Computed values

When MgCdO2 (R-3m) (+2% biaxial strain in the (0001) plane) is calculated with r2SCAN meta-GGA, the unit-cell edge length a is 3.203 Å, the lattice constant c is 15.54 Å, the calculated density is 6.087 g/cm3, the ⟨d_NN⟩ is 2.214 Å, the minimum first-shell distance around O is 2.167 Å and the distance from O to its farthest first-shell neighbor is 2.357 Å.